DFT results

## Nb2IrNiSi2 (R-3m)
DFT-PBEsol results
theoretical band gap: 0.0 eV

## wurtzite BP (P63mc)
DFT-PBE results
static permittivity: 9
lab value: BP (cubic, F-43m): static permittivity = 11 (298 K)

## monoclinic MnMgSi2O6 (C2/c)
PBE+U results
lattice constant a: 10.32 Å
lattice constant b: 9.124 Å
lattice constant c: 5.451 Å
β of the conventional cell: 112.6 °

## tetragonal intermetallic CeAlSn (I41md)
PET-OMat-S (machine-learned potential) results
remark: without LO-TO splitting
top optical phonon: 330 cm⁻¹

## tetragonal rhenium molybdenum oxide Re3MoO12 (P4/mmm)
DFT-PBE results
volume: 13 Å³ per atom

## SnHgSeTe (R3m)
rev-vdW-DF2 results
density: 7.912 g/cm³
mean distance to the nearest neighbour: 2.989 Å
lattice constant a: 4.288 Å
lattice constant c: 20.80 Å
mean distance from the Hg site to its 6 nearest neighbours: 3.019 Å

## YSc4GaN6 (Cmmm), +1.6% biaxial strain in the (010) plane
PET-MAD-S 1.6 (machine-learned potential) results
volume: 12 Å³ per atom

## SnSiO4 (R-3m), at 8 GPa
r²SCAN+rVV10 results
mean electron mass: 0.60 electron masses